Computed values

Calculations on AgAlSe₂ (R-3m) with HSE06 yield a calculated band gap of 1.0 eV. As measured, AgAlSe2 (chalcopyrite, I-42d) has a band gap of 2.55 eV.
With PBEsol, we obtain for SrFe2O6 (P-31m) (remark: not the ground state; doubtful: the gap is so narrow that the bands may be crossed or inverted) a calculated band gap of 0.1 eV.
Calculations on RuCuAl₄ (P4/mcc) with LDA yield a calculated band gap of 0.0 eV.
With LDA, we obtain for BaPdGe3 (I4mm) (-2% uniaxial strain along [110]) a calculated band gap of 0.0 eV.